Calculated properties

1. gaseous Pt(CO)3(SMe2), name: tricarbonyl(dimethyl sulfide)platinum: binary-encounter-Bethe (BEB) theory on Hartree-Fock orbitals with an ωB97M-V threshold (remark: not checked against measurements) ionization rate constant K_iz for Maxwellian electrons at T_e = 2 eV 7.3e-16 m³/s, ionization rate constant K_iz for Maxwellian electrons at T_e = 3 eV 4.8e-15 m³/s, ionization rate constant K_iz for Maxwellian electrons at T_e = 5 eV 2.8e-14 m³/s, ionization rate constant K_iz for Maxwellian electrons at T_e = 10 eV 1.4e-13 m³/s
2. gaseous Ru(CO)3(py), name: tricarbonyl(pyridine)ruthenium: binary-encounter-Bethe (BEB) theory on G0W0 levels//ωB97X-D3(BJ) (remark: not checked against measurements) ionization rate constant K_iz for Maxwellian electrons at T_e = 2 eV 1.7e-15 m³/s, ionization rate constant K_iz for Maxwellian electrons at T_e = 3 eV 9.2e-15 m³/s, ionization rate constant K_iz for Maxwellian electrons at T_e = 5 eV 4.6e-14 m³/s, ionization rate constant K_iz for Maxwellian electrons at T_e = 10 eV 2.1e-13 m³/s
3. gaseous TeHI, name: hydridoiodotellurium: binary-encounter-Bethe (BEB) theory on G0W0 levels//ωB97X-D3(BJ) (remark: not checked against measurements) ionization rate constant K_iz for Maxwellian electrons at T_e = 2 eV 9e-16 m³/s, ionization rate constant K_iz for Maxwellian electrons at T_e = 3 eV 5.6e-15 m³/s, ionization rate constant K_iz for Maxwellian electrons at T_e = 5 eV 2.8e-14 m³/s, ionization rate constant K_iz for Maxwellian electrons at T_e = 10 eV 1.1e-13 m³/s
4. gaseous IF7, name: iodine heptafluoride: binary-encounter-Bethe (BEB) theory on G0W0 levels//ωB97X-D3(BJ) (remark: not checked against measurements) ionization rate constant K_iz for Maxwellian electrons at T_e = 2 eV 1.7e-17 m³/s, ionization rate constant K_iz for Maxwellian electrons at T_e = 3 eV 3.5e-16 m³/s, ionization rate constant K_iz for Maxwellian electrons at T_e = 5 eV 4.7e-15 m³/s, ionization rate constant K_iz for Maxwellian electrons at T_e = 10 eV 4.2e-14 m³/s
5. gaseous SbF5, name: antimony pentafluoride: binary-encounter-Bethe (BEB) theory on Hartree-Fock orbitals with an ωB97M-V threshold (remark: not checked against measurements; its ionization threshold is unsure) ionization rate constant K_iz for Maxwellian electrons at T_e = 2 eV 7.1e-18 m³/s, ionization rate constant K_iz for Maxwellian electrons at T_e = 3 eV 1.6e-16 m³/s, ionization rate constant K_iz for Maxwellian electrons at T_e = 5 eV 2.5e-15 m³/s
6. gaseous CFClI2, name: chlorofluorodiiodomethane: binary-encounter-Bethe (BEB) theory on G0W0 levels//ωB97X-D3(BJ) (remark: not checked against measurements) ionization rate constant K_iz for Maxwellian electrons at T_e = 2 eV 6.3e-16 m³/s, ionization rate constant K_iz for Maxwellian electrons at T_e = 3 eV 4.8e-15 m³/s, ionization rate constant K_iz for Maxwellian electrons at T_e = 5 eV 2.8e-14 m³/s, ionization rate constant K_iz for Maxwellian electrons at T_e = 10 eV 1.3e-13 m³/s
7. gaseous OsH2, name: osmium dihydride: binary-encounter-Bethe (BEB) theory on Hartree-Fock orbitals with an ωB97M-V threshold (remark: not checked against measurements) ionization rate constant K_iz for Maxwellian electrons at T_e = 2 eV 4.4e-16 m³/s
8. gaseous SnH(NMe2)2, name: bis(dimethylamido)hydridotin: binary-encounter-Bethe (BEB) theory on G0W0 levels//ωB97X-D3(BJ) (remark: not checked against measurements) ionization rate constant K_iz for Maxwellian electrons at T_e = 2 eV 1.2e-15 m³/s, ionization rate constant K_iz for Maxwellian electrons at T_e = 3 eV 7.1e-15 m³/s, ionization rate constant K_iz for Maxwellian electrons at T_e = 5 eV 3.8e-14 m³/s, ionization rate constant K_iz for Maxwellian electrons at T_e = 10 eV 1.7e-13 m³/s
9. gaseous BHF2, name: difluoroborane: binary-encounter-Bethe (BEB) theory on G0W0 levels//ωB97X-D3(BJ) (remark: not checked against measurements) ionization rate constant K_iz for Maxwellian electrons at T_e = 2 eV 8.8e-18 m³/s, ionization rate constant K_iz for Maxwellian electrons at T_e = 3 eV 1.6e-16 m³/s, ionization rate constant K_iz for Maxwellian electrons at T_e = 5 eV 2e-15 m³/s, ionization rate constant K_iz for Maxwellian electrons at T_e = 10 eV 1.7e-14 m³/s